crystal	system	functional	remark	energy barrier for a neighboring Ta atom to hop into the vacancy [eV]
a vacancy of Ta in amorphous TaN	mean over sites	RPBE on r²SCAN geometries	not checked against measurements; a learned potential made the glass; sites were chosen for an easy hop of the host's atom	1.51